Calculated properties

NaMnAs in P4/nmm, substrate: InP(001) by r2SCAN+rVV10 => misfit strain for the best simple lattice match to InP(001) 0.2 %, misfit strain for the best symmetry-preserving match to InP(001) 0.2 %, ε<sub>misfit</sub> for the best simple lattice match to InP(001) without symmetry breaking 0.2 %, minimum coincidence cell area A<sub>min</sub> on InP(001) for misfit up to 2% 17 Å²